Calculated properties

Q: What does r²SCAN with HSE06 band edges give for TiIr on SiGe(110) (remark: this method failed its lab check)?
A: The electron barrier is 0.56 eV and the hole barrier is 0.47 eV.

Task: estimate the r²SCAN with HSE06 band edges result for a TiSi2/Si(111) Schottky contact, with segregated Er (remark: this method failed its lab check; 4f levels left out).
Answer: electron barrier 0.34 eV and hole barrier 0.78 eV

Task: estimate the r²SCAN with HSE06 band edges result for ZrC on AlGaN2(10-10) (remark: this method failed its lab check).
Answer: electron barrier 1.52 eV and hole barrier 2.66 eV

Task: estimate the r²SCAN+rVV10 with HSE06 band edges result for a Sn(100) coating on Ga2O3(0001) (corundum type).
Answer: electron barrier 1.12 eV